- Ge6S3Se2Te (space group P3m1, no. 156): PET-OMat-S (machine-learned potential) Voigt–Reuss–Hill shear modulus 20.76 GPa, Hill-averaged Young's modulus 51.93 GPa, c11 81.93 GPa, c12 25.40 GPa, c13 24.75 GPa, c33 32.63 GPa
- Co2CuAuIn3Al3 (space group Pm): PET-OMat-S (machine-learned potential) Voigt–Reuss–Hill shear modulus 41.20 GPa, Hill-averaged Young's modulus 108.1 GPa, highest Gamma-point phonon wavenumber of the calculated cell 345.1 cm^-1, mixing energy relative to Co2Au2In3Al3 and Co2Cu2In3Al3 in the Pm structure 21.14 meV/atom
- Y2AsPO8 (space group I-4m2, no. 119): SevenNet-l3i5 (machine-learned potential) Voigt–Reuss–Hill shear modulus 52.97 GPa, Hill-averaged Young's modulus 139.6 GPa, highest Gamma-point phonon wavenumber of the calculated cell 987.3 cm^-1, mixing energy relative to YAsO4 and YPO4 in the I41/amd structure 5.46 meV/atom, Voigt-Reuss-Hill Poisson ratio ν_VRH 0.318, longitudinal acoustic velocity (polycrystalline average) 6.731 km/s
- Na4ClF3 (space group Pm-3m): DFT (PBE) Voigt–Reuss–Hill shear modulus 22.29 GPa, Hill-averaged Young's modulus 55.27 GPa, Voigt-Reuss-Hill Poisson ratio ν_VRH 0.240, longitudinal acoustic velocity (polycrystalline average) 5.231 km/s, transverse acoustic velocity vT in polycrystalline form 3.059 km/s, Debye temperature ΘD from the average sound velocity 400.2 K
- ordered CeSn0.5Si0.5O4 (space group I-4m2, no. 119): SevenNet-l3i5 (machine-learned potential) Voigt–Reuss–Hill shear modulus 37.15 GPa, Hill-averaged Young's modulus 102.2 GPa, highest Gamma-point phonon wavenumber of the calculated cell 814.5 cm^-1, mixing energy relative to CeSiO4 and CeSnO4 in the I41/amd structure 22.83 meV/atom
- CuSn4 (space group Ccce): MACE-MPA-0 (machine-learned potential) Voigt–Reuss–Hill shear modulus 9.44 GPa, Hill-averaged Young's modulus 26.62 GPa, Voigt-Reuss-Hill Poisson ratio ν_VRH 0.409, longitudinal acoustic velocity (polycrystalline average) 2.914 km/s, transverse acoustic velocity vT in polycrystalline form 1.141 km/s, Debye temperature ΘD from the average sound velocity 132.3 K
- BiBa3Na3P2 (space group P-6, no. 174): SevenNet-l3i5 (machine-learned potential) Voigt–Reuss–Hill shear modulus 15.88 GPa, Hill-averaged Young's modulus 40.55 GPa, highest Gamma-point phonon wavenumber of the calculated cell 170.1 cm^-1, mixing energy relative to NaBaP and NaBaBi in the P-62m structure 17.86 meV/atom, Voigt-Reuss-Hill Poisson ratio ν_VRH 0.277, longitudinal acoustic velocity (polycrystalline average) 3.458 km/s
- ordered Sr0.5Ca0.5Si2 (space group P2/c, no. 13): PET-OMAD-S (machine-learned potential) Voigt–Reuss–Hill shear modulus 37.12 GPa, Hill-averaged Young's modulus 91.93 GPa, highest Gamma-point phonon wavenumber of the calculated cell 456.7 cm^-1, mixing energy relative to SrSi2 and CaSi2 in the I41/amd structure 4.950 meV/atom, Voigt-Reuss-Hill Poisson ratio ν_VRH 0.238, longitudinal acoustic velocity (polycrystalline average) 5.845 km/s